At the MS-B86bl level, P substituting for Si (site 2 of 8) in SnGe2Si4 (space group C2) (1 in 16) (remark: doubtful: it includes the strain energy of another functional's geometry) shows a ΔE_sub of 0.57 eV.

At the TASK level, monoclinic HfW2TiSi4 (space group No. 6) shows an electronic density of states near the Fermi level (within about 0.4 eV) of 0.348 states/eV per atom.